DFT results

rhombohedral TlScS2 (R-3m, #166) / r²SCAN+rVV10 / net moment 0.0 μB per atom